crystal, case, theory, remark, result
an isolated pair of neutral Ni and Cs atoms, "lowest electronic state found, the interaction energy over the bare nuclei's repulsion", scalar-relativistic r2SCAN, not checked against measurements, screening function (2.2 Å apart) -7.01e-05
neutral Cr atom interacting with a neutral Ni atom in vacuum, "lowest-energy state found, ratio of the interatomic potential to the unscreened nuclear repulsion", scalar-relativistic r2SCAN, not checked against measurements, screening function (2 Å apart) -0.000200